At the PBEsol on HSE06 geometries level, a calcium-for-silicon substitution (CaSi) in 4H-SiC (4H polytype, charge +1, spin 3/2, on the quasi-cubic site of Si, about Cs symmetry, nucleus: C with 3 Si at 1.85 to 1.86 Å and 1 Ca at 2.25 Å, with the most spin, mean of 2 alike) (remark: a state with opposed spins is lower; the ground state is unsure) shows an A_iso(¹³C) of 11.1 MHz, a ¹³C anisotropic hyperfine parameter b (A∥ = a + 2b) of 14.1 MHz and an atomic spin population (Voronoi partitioning) of 0.449 electrons.